First-principles data

Task: estimate the r2SCAN result for GaPOS<sub>3</sub> (P1) (remark: signs depend on the cell's orientation).
Answer: Pockels coefficient (r52) -3.95 pm/V, Pockels coefficient (r41) -2.93 pm/V, Pockels coefficient (r63) -2.93 pm/V, Pockels coefficient (r22) -2.31 pm/V, Pockels coefficient (r51) -1.62 pm/V and Pockels coefficient (r23) 1.46 pm/V